Computed values

Task: estimate the r2SCAN result for (Be, Hf)-codoped w-GaN with Be on 4.17% and Hf on 4.17% of cation sites (stress-free, one quasi-random Ga44Be2Hf2N48 cell, single domain) (remark: the same calculation in r2SCAN+rVV10 missed its lab check).
Answer: d33 piezoelectric coefficient 2.8 pm/V, d31 piezoelectric coefficient -1.4 pm/V, d15 piezoelectric coefficient -2.7 pm/V and piezoelectric strain coefficient d33,f of a laterally clamped film, along c 2.06 pm/V

Task: estimate the r2SCAN result for Ba/W co-substituted Pca2₁ Hf0.5Zr0.5O2 (Ba on 3.12% of cation sites, W on 3.12% of cation sites) (stress-free, one quasi-random Hf15Zr15BaWO64 cell, single domain, axis 1 the long one and 3 along the polarization as counted from fluorite) (remark: not checked against measurements).
Answer: d33 piezoelectric coefficient -2.7 pm/V, d31 piezoelectric coefficient -11.6 pm/V, d32 piezoelectric coefficient -1.2 pm/V, d15 piezoelectric coefficient -6.5 pm/V, d24 piezoelectric coefficient 8.2 pm/V and piezoelectric strain coefficient d33,f of a laterally clamped film, along c -5.44 pm/V

Task: estimate the LDA result for vacancy-compensated K-doped Pca2₁ HfO2, K on 6.25% of cation sites and vacancies on 4.69% of O sites (stress-free, one quasi-random Hf30K2O61 cell, single domain, axis 1 the long one and 3 along the polarization as counted from fluorite) (remark: not checked against measurements; the polar phase is strongly distorted).
Answer: d33 piezoelectric coefficient -2.4 pm/V, d31 piezoelectric coefficient 0.3 pm/V, d32 piezoelectric coefficient -2.4 pm/V, d15 piezoelectric coefficient 0.7 pm/V, d24 piezoelectric coefficient 7.6 pm/V and piezoelectric strain coefficient d33,f of a laterally clamped film, along c -3.12 pm/V

Q: What does r²SCAN+rVV10 give for B4 Zn0.67Mg0.33O with 4.17% Se occupancy of the anion site (stress-free, one quasi-random Zn32Mg16O46Se2 cell, single domain) (remark: this method missed its lab check)?
A: The d33 piezoelectric coefficient is 16.2 pm/V, the d31 piezoelectric coefficient is -7.3 pm/V, the d15 piezoelectric coefficient is -11.1 pm/V and the piezoelectric strain coefficient d33,f of a laterally clamped film, along c is 8.05 pm/V.

Q: What does r2SCAN give for polar orthorhombic (Pca21) ZrO2 with Tb on 12.5% of the cation sites and compensating vacancies on 3.12% of the O sites (stress-free, one quasi-random Zr28Tb4O62 cell, single domain, axis 1 the long one and 3 along the polarization as counted from fluorite) (remark: not checked against measurements; a more distorted form of the stress-free polar phase is lower)?
A: The d33 piezoelectric coefficient is -1.4 pm/V, the d31 piezoelectric coefficient is -0.2 pm/V, the d32 piezoelectric coefficient is -2.7 pm/V, the d15 piezoelectric coefficient is -0.3 pm/V, the d24 piezoelectric coefficient is 11.6 pm/V and the piezoelectric strain coefficient d33,f of a laterally clamped film, along c is -2.42 pm/V.